{"formula": "hexagonal LaY2Bi2SeF", "sg": "P63/mmc", "xc": "DFT-r2SCAN", "formation energy from the elements [eV atom⁻¹]": -1.96}
{"formula": "CrTi2O6", "sg": "P-421m", "xc": "r2SCAN+U", "remark": "the magnetic order is undecided", "largest atom-resolved magnetic moment [Bohr magnetons]": 1.87, "saturation magnetization [T]": 0.26, "abs((N_↑ − N_↓)/(N_↑ + N_↓)) at EF [%]": 100, "ferromagnetic stabilization energy relative to the lowest competing magnetic order [meV per magnetic atom]": 1}
{"formula": "Rb2KZrSeClF4", "sg": "Imm2", "xc": "DFT-r2SCAN", "mass per unit volume [g/cc]": 3.10, "signed distance to the hull of all other phases (positive above) [meV atom⁻¹]": 28, "cohesive energy per atom [eV atom⁻¹]": 4.49}
{"formula": "monoclinic BiNiO2F", "sg": "Cc", "xc": "DFT-r2SCAN", "bulk modulus B0 [GPa]": 90}